DFT results

[rev-vdW-DF2] formation of AlI* and N(CH3)2* from Al(N(CH3)2)I* on the Al-terminated (110) facet of γ-phase TiAl: Al-N distance in the transition state (breaking bond) = 3.41 Å, magnitude of the transition state's imaginary frequency (rigid slab) = 65 cm-1, net Bader charge on the adsorbate in the transition state = -1.14 e, zero-point correction to the forward barrier = -0.04 eV
[optB88-vdW//rev-vdW-DF2] Ti(CH2)(CH3)Cp2 adsorbed on Si-terminated C54-TiSi2(111) (remark: the same calculation in rev-vdW-DF2 missed its lab check): formation energy (against Ti(s), CH4(g) and H2(g)) = 10.26 eV
[rev-vdW-DF2//r2SCAN+rVV10] bare β-Si3N4(0001), reaction HfCl3* → HfCl2* + Cl* (further dissociation; following HfCl4 → HfCl3* + Cl*; the grafted Hf is bonded to three N of the surface), 1.50 nm² cell (remark: not checked against measurements): reaction energy = 0.49 eV
[r2SCAN-D4//PBE0-D3(BJ)] the gas-phase reaction Bi(OtBu)3 + HF → BiF(OtBu)2 + tBuOH (remark: not checked against measurements): reaction enthalpy at 298 K = -46.7 kJ/mol